First-principles data

| compound | symmetry | measured | method | shear modulus μ [GPa] | E [GPa] |
|---|---|---|---|---|---|
| Rb2SnTe4 | Pnma | - | r2SCAN+rVV10 | 10 | 26 |
| LiInS2 | R-3m | - | r2SCAN | 36 | 88 |
| La3Pd4 | R-3 | - | r2SCAN | 17 | 47 |
| VO2 | P21/c | - | r2SCAN | 66 | 175 |
| HgCdZn | I4mm | - | r2SCAN+rVV10 | 14 | 38 |
| NbW2B3 | Cmcm | - | r2SCAN+D4 | 215 | 532 |
| FeO | Ama2 | FeO (cubic, Fm-3m): shear modulus 46.8 GPa (single crystal, isotropic average, zero-pressure intercept of linear fit below 4.7 GPa, GHz ultrasonic interferometry) | r2SCAN+U | 58 | 155 |
| Cu5Be2Si2BS10 | I-4 | - | r2SCAN | 51 | 130 |
| CdSnP14 | Pnma | - | r2SCAN | 17 | 42 |
| Be2SiTe4 | I-42m | - | r2SCAN+rVV10 | 14 | 34 |
| MoTcAlB2 | Cmcm | - | r2SCAN | 152 | 382 |
| MgBeSi2As4 | I-4 | - | r2SCAN | 44 | 109 |
| Magnéli phase Ti7O13 | - | - | r2SCAN+U | 93 | 242 |
| orthorhombic VPO4 | Cmcm | - | r2SCAN | 70 | 175 |
| PmCu2BS4 | I-42m | - | r2SCAN | 36 | 96 |
| Zn2HfTiN4 | Cc | - | PBEsol | 77 | 202 |
| Ca2Y3Te4F2 | P-3m1 | - | r2SCAN+rVV10 | 28 | 72 |
| Cs2DyAg3Te4 | Pnma | - | r2SCAN+rVV10 | 14 | 38 |
| La2Cu2O5 | P-1 | - | r2SCAN+U | 64 | 167 |
| Pt2TiO6 | P-31m | - | r2SCAN+U | 114 | 294 |
| CdSiTe3 | P-31m | - | r2SCAN+D4 | 9 | 23 |
| Ge3SiH4 | P3m1 | - | r2SCAN+rVV10 | 20 | 46 |
| SrCeHf2O7 | Imma | - | r2SCAN | 93 | 236 |
| Ti3Mo4C7 | R3m | - | r2SCAN | 228 | 553 |
| Zn4Sn3TaN8 | Cm | - | r2SCAN | 59 | 155 |
| LiGa6Si | Imma | - | r2SCAN+rVV10 | 37 | 92 |
| LuNiSi | Pnma | - | r2SCAN | 77 | 192 |
| Ba4CaSb3O12 | Im-3m | - | r2SCAN | 82 | 204 |
| HfTe | P4/nmm | - | r2SCAN+rVV10 | 37 | 91 |
| Mg2Pt3O8 | R-3m | - | r2SCAN | 43 | 119 |
| KCaWReO8 | P2/c | - | r2SCAN | 24 | 61 |
| ScIn6Se2S6 | Fm-3m | - | r2SCAN | 15.1 | 41.8 |